{"compound": "rhombohedral SrThCl6", "space_group": "R-3", "system": "under +2.25% shear between [11-20] and [0001]", "method": "r²SCAN+D4", "theoretical band gap [eV]": 5.19}
{"compound": "tetragonal Ca3PIBr2", "space_group": "P4/mmm", "system": "constrained to the Ca3AsIBr2 lattice", "method": "r2SCAN meta-GGA", "lowest zone-center optical phonon frequency (negative if imaginary) [cm-1]": 17.13, "average electronic part of the relative permittivity": 4.642, "mean long-wavelength refractive index": 2.155}
{"compound": "monoclinic In2BiSbS2", "space_group": "Cm", "system": "under uniaxial strain of -3% in the [010] direction, other dimensions fixed", "method": "rVV10", "lowest zone-center optical phonon frequency (negative if imaginary) [cm-1]": 41.36}
{"compound": "monoclinic In3AlP3Bi", "space_group": "Cm", "method": "DFT (PBEsol)", "remark": "without LO-TO splitting", "ω_max(Γ) [cm-1]": 389}